Calculated properties

Within DFT-HSE06, Rb2InH5 in P4/mmm is found to have a calculated smallest direct gap of 2.659 eV and a hole effective mass (harmonic mean over directions) of 0.795 mₑ. HgTeSe2 in C2/m was studied in HSE06+D3(BJ), where its calculated smallest direct gap equals 1.102 eV.